CuZn2GaTe4 (I-42m), neutral Zn vacancy, Zn-rich by r²SCAN+rVV10 => formation energy of the unrelaxed defect 2.07 eV, ΔM_net 0.0 μ_B